Cu4Si (Imma) | DFT (r2SCAN) | electric field gradient Vzz at Si: -1.66 ×10²¹ V/m² | EFG asymmetry parameter η at the Si site: 0.98
Mg2RhO2(BO3) (#55) | DFT (r2SCAN) | hydrostatic pressure coefficient of the energy gap: 15.8 meV/GPa | calculated band gap volume deformation potential: -2.75 eV | calculated V(∂Eg^dir/∂V): -1.94 eV | bulk modulus under hydrostatic loading: 174 GPa
Ti2Ni2Sn (Cmmm), 119Sn Mössbauer spectrum | DFT (r2SCAN) | δ(Sn) relative to CaSnO3 or SnO2: 1.69 mm/s | Sn Mössbauer ΔEQ: 1.53 mm/s | electric field gradient Vzz at Sn: -17.3 ×10²¹ V/m² | EFG asymmetry parameter η at the Sn site: 0.63
KAgCO3 (#54) | DFT (r2SCAN) | r²SCAN bandgap excluding SOC: 2.67 eV